Calculated properties

protolysis SnCl2 + (CH3)2NNH2 → Sn(CH3N(CH3)NH)Cl + HCl (gas phase) by ωB97X-D3(BJ) -> Sn-N distance (new bond in the first product) 2.00 Å, Sn-N Mayer bond order (new bond in the first product) 1.05, Hirshfeld charge on the Sn in the first product 0.42 e, H-Cl distance (new bond in the second product) 1.28 Å, H-Cl Mayer bond order (new bond in the second product) 0.99
amorphous InZnO_x (In/Zn = 1/2), In atom (bonded to 6 O; 2.65 Å from the defect) at interstitial H (charge -1; as a hydroxyl; nearest metals Zn at 2.3 Å, Zn at 2.5 Å, In at 2.6 Å, In at 2.6 Å and In at 2.8 Å) by r2SCAN meta-GGA (remark: not checked against measurements; a learned potential made the glass; it may ionize in a larger cell; metals trap two of the electrons, and in HSE06 such forms are almost never as stable as charge +1; includes a lasting rearrangement of the glass; without the cell's charged background, about 0.2 eV higher per unit of positive charge; with the core hole its sign may differ) -> initial-state In 1s binding-energy shift (relative to its element's mean in the defect-free film) -0.23 eV, initial-state In 1s binding-energy shift (relative to the same atom without the defect) 0.46 eV
wurtzite gallium(III) nitride, lithium–scandium complex (Li_Ga–Sc_Ga), charge -2, Cs symmetry, local vibrational mode: the 4th highest of 9, in a phonon gap by r2SCAN meta-GGA -> share of the mode's kinetic energy (on the defect's Li) 0.54, share of the mode's kinetic energy (on an N 2.01 Å from the defect's Li, the higher in share of 2 such) 0.19, share of the mode's kinetic energy (on an N 2.01 Å from the defect's Li, the lower in share of 2 such) 0.12, angle of the motion from the c axis (for the defect's Li) 51 degrees
O-vacancy defect in an a-In-Sn-O film composition of In:Sn = 9:1 (atomic), averaged over sites by DD-PBE0 (remark: a learned potential made the glass; leaves out levels buried in the valence band, so may be too shallow; some of its traps are shallow in r2SCAN, and may ionise in a larger cell) -> filled Kohn-Sham defect level relative to the conduction band minimum (charge 0) -1.23 eV
theta-Al2O3 (space group C2/m), N on O's site, on the O site with 3 Al neighbours at a mean 1.83 Å, net spin 0 μB at charge +3 and 1 μB at charge +2 by r2SCAN meta-GGA (remark: it has rearranged away from the named sites; the same atoms are lower as another defect; one charge would lose its carrier to a band; this method missed its lab check) -> transition level above valence band (+3/+2) -0.61 eV, transition level below conduction band (+3/+2) 6.18 eV
amorphous oxide with a metal composition of In:Ga:Zn = 3:1:1, O atom (bonded to 1 In, 2 Ga and 1 Zn; 3.35 Å from the defect) at an O vacancy (charge +2; the missing O was bonded to 1 In, 1 Ga and 1 Zn; nearest metals In at 2.1 Å, Ga at 2.1 Å, Zn at 2.4 Å, In at 3.2 Å and Ga at 3.3 Å) by LAK on r2SCAN geometries (remark: such values missed their lab check; a learned potential made the glass; the sign means little, as η is near 1) -> quadrupole coupling C_Q of ¹⁷O 1.85 MHz
HfO2 (space group Pca21), Y on Hf's site next to a vacancy of O, in its lowest form at each charge by DD-r2SCAN (remark: not checked against measurements) -> relaxation volume (charge -1, Fermi level at the valence band top) 5.0 Å³, relaxation volume (charge -1, Fermi level at the conduction band bottom) 3.2 Å³, slope of the formation energy with tensile biaxial strain in the (001) plane (charge -1, Fermi level at the valence band top) -113 meV/%, slope of the formation energy with tensile strain under uniaxial stress along [100] (charge -1, Fermi level at the valence band top) -6 meV/%
a single V adatom on Ir(111) by r2SCAN+rVV10 (remark: this method missed its lab check on metal adatoms) -> adsorption energy from the free atom (negative if bound) -5.192 eV
NH2/OH/NH-terminated a-Si2N2O (1.7, 3.4 and 3.4 groups/nm², respectively), etch step (*O)Si(OH)3 + H2O(g) → *OH + Si(OH)4(g) (H2O breaking the last Si-O back bond, with a neighbouring group of the surface as the proton's relay; once the site has reacted with 2 H2O), Si site, reactant r(Si-O) = 1.62, 1.63, 1.63, 1.68 Å, rupture of the 1.68 Å bond, A_cell = 1.18 nm² by r2SCAN+rVV10 (remark: not checked against measurements; one patch of a glass that a learned potential made; one site of one small amorphous model; the surface is metastable, as it has a lower form) -> adsorption energy before reaction (negative if bound) -0.70 eV
α-cristobalite SiO2(101) with 4.9 single silanols per nm², band of the Hf-O stretch of OH bonded to Hf (the higher in wavenumber of 2 such; one mode per cell) at the reacting site after the step O-HfCl2(OH)* + H2O → O-HfCl(OH)2* + HCl (earlier: HfCl4 binds at O-H and loses Cl as HCl, then H2O replaces the grafted group's Cl with OH, releasing HCl), 1.6 nm² cell by GGA-PBEsol (remark: the product may have lower forms) -> mean length of the stretching bonds 1.896 Å
monoclinic zirconium oxide (space group P21/c, No. 14), manganese substituting for zirconium, charge +2, spin 1/2, about C1 symmetry, nucleus: O with 1 Mn at 1.87 Å and 2 Zr at 2.10 Å, 1.87 Å from the atom with the most spin by HSE06 hybrid DFT (remark: the ground state is unsure; may be spin-contaminated) -> principal ¹⁷O hyperfine value (smallest in size) -7.45 MHz, principal ¹⁷O hyperfine value (middle in size) -15.5 MHz, principal ¹⁷O hyperfine value (largest in size) 31.2 MHz, core-polarization part of the isotropic ¹⁷O hyperfine coupling -5.80 MHz
β-Si3N4 (space group P63/m), Al on Si's site next to interstitial H, net spin 1 μB at charge -1 and 0 μB at charge -2 by DD-r2SCAN (remark: one charge is never the lowest (negative U); it has rearranged away from the named sites; the pair isn't bound at some charges; one vibration describes it poorly; such values missed their lab check) -> Huang Rhys factor (charge -1, from the geometry of charge -2) 39, effective phonon energy (charge -1, along the -1/-2 configuration coordinate) 55 meV, Huang Rhys factor (charge -2, from the geometry of charge -1) 16, effective phonon energy (charge -2, along the -1/-2 configuration coordinate) 103 meV, emission width at 0 K (electron capture at charge -1) 0.47 eV, emission width at 0 K (hole capture at charge -2) 0.64 eV
Be at the Σ5 (310)[001] symmetric tilt grain boundary in bcc Mo, most stable site, one solute atom per 0.78 nm² by r2SCAN meta-GGA -> shortest Be-Mo distance from the solute 2.28 Å, Voronoi volume of the Be solute 11.2 Å³
C_3≡N configuration, N substituting for the dangling-bond Si, near the SiO2/4H-SiC(11-20) interface, depth 0.8 Å in 4H-SiC, interface 2 by HSE06 hybrid DFT (remark: one site in one model) -> net spin moment (charge state -1) 1 μB, length of the N atom's shortest bond, to C (charge state -1) 1.479 Å, intrinsic atomic orbital (IAO) charge of the N atom (charge state -1) -0.33 e, largest Hirshfeld spin of one atom, on N (charge state -1) 0.51 μB
fluorinated β-Ga2O3(010), with 2.9 terminal F and 8.7 bridging F per nm², band of the antisymmetric Ga-F stretch of F bonded to two Ga (4 modes per cell), 1.4 nm² surface cell by GGA-PBEsol (remark: such values missed their lab check in r2SCAN+rVV10) -> harmonic wavenumber (intensity-weighted mean) 529 cm-1
amorphous oxide with a metal composition of In:Ga:Zn = 1:2:1, Zn atom (bonded to 3 O; to 4 O without the defect; 1.83 Å from the defect) at an O vacancy (charge 0; the missing O was bonded to 1 In, 1 Ga and 1 Zn; nearest metals Ga at 1.6 Å, Zn at 1.8 Å, In at 2.5 Å, Zn at 3.2 Å and Ga at 3.3 Å) by HSE06 on r2SCAN geometries (remark: such values missed their lab check; a learned potential made the glass; the sign means little, as η is near 1) -> quadrupole coupling C_Q of ⁶⁷Zn -16.3 MHz